With DFT (LDA), we obtain for SnGe₅ [P3m1] a calculated bandgap energy of 0.00 eV.
Calculations on BiCuSeO [P4/nmm] (external pressure of 5 GPa) with DFT-PBEsol yield an average volume per atom of 16.0 Å³ per atom.
With hybrid DFT (HSE06), we obtain for ordered InSe₀.₇₅S₀.₂₅ [P3m1] (P3m1 ordering, 0% unlike pairs) a calculated bandgap energy of 1.15 eV.
With DFT-PBEsol, we obtain for Ti₆ZnSn [P6̄m2] (ε_biax = +1% in the (112̄0) plane, all other strains zero) a mean NN distance of 2.855 Å, a shortest Ti–neighbor distance in the first coordination shell of 2.850 Å and a longest Ti bond length in the first coordination shell of 2.906 Å.
With PBE+D3(BJ), we obtain for In₂Ga₂Se₃Te [Cm] an average volume per atom of 28.2 Å³ per atom.
Calculations on SiC [Pmma] (external pressure of 4 GPa) with RPBE yield a density of electronic states g(E) within roughly 0.2 eV on either side of the Fermi level of 0.189 states/eV per atom and a mean magnitude of the group velocity on the Fermi surface of 8.311 10⁵ m/s.
Calculations on ordered Ta₀.₅Nb₀.₅Ru [P4/mmm] (biaxial ε∥ = -3.6%, (001) plane) with DFT-PBE yield a cell parameter a of 2.954 Å, a unit-cell parameter c of 7.146 Å, a mass per unit volume of 12.67 g/cm3, a mean NN distance of 2.712 Å, a shortest Nb–neighbor distance in the first coordination shell of 2.826 Å and a longest Nb bond length in the first coordination shell of 2.954 Å.
With DFT (r2SCAN), we obtain for ZrTiVN₃ [P3m1] (+0.8% strain applied along the [11̄00] axis) an average transverse strain of -0.211 %.
With r²SCAN+rVV10, we obtain for Al₃O₄ [Imma] a density of electronic states g(E) within roughly 0.4 eV on either side of the Fermi level of 0.172 states/eV per atom.
Calculations on Ta₆CAsN₄ [Pm] (+1% strain applied along the [100] axis) with DFT-PBE yield a longest Ta bond length in the first coordination shell of 2.494 Å and an average transverse strain of -0.305 %.
Calculations on Y₂TaAsO₈ [Cm] (biaxial ε∥ = -1%, (100) plane) with DFT-PBE yield an average electron effective mass of 1.53 m_e.
With DFT (r2SCAN), we obtain for CuBiF₄ [R3̄m] (external pressure of 2.5 GPa) (remark: doubtful) an average electron effective mass of 0.94 m_e.
With DFT (LDA), we obtain for AuCu3-type ScGa₃ a density of electronic states g(E) within roughly 0.2 eV on either side of the Fermi level of 0.402 states/eV per atom.
With DFT-PBEsol, we obtain for WMoRuO9 [P4mm] (-1% biaxial strain in the (110) plane) a strain along the (110) plane normal of 0.796 %.
Calculations on MgSnSi₂O₇ [C2] (cell parameters taken from CdSnSi₂O₇) with DFT-PBE yield a mean NN distance of 1.738 Å and a mean Mg-site bond distance (CN = 4) of 2.153 Å.
Calculations on Mg₂CdZnSe₄ [Pm] (-1% strain applied along the [100] axis) with r²SCAN+D3(BJ) yield an average volume per atom of 25.5 Å³ per atom.